Calculated properties

hydroxylated m-HfO2(-111) slab with 2.3 singly coordinated and 2.3 bridge-bonded OH groups per nm² of surface, Hf atom (bonded to 4 O, and to 2 O of the surface) of intact adsorbed Hf(OMe)4, adsorbed at a surface density of 0.76 × 10¹⁴ per cm²; HSE06 ΔSCF on r2SCAN+rVV10 geometries (remark: its lab check passed, but had no case like this; its calibration, in a metal, may not carry over; a bond of the surface opens; less sure for a transition metal in a compound); Hf 4f7/2 XPS peak position on a binding-energy scale zeroed at the adsorbate-free surface's vacuum level and calibrated with one measured line 21.44 eV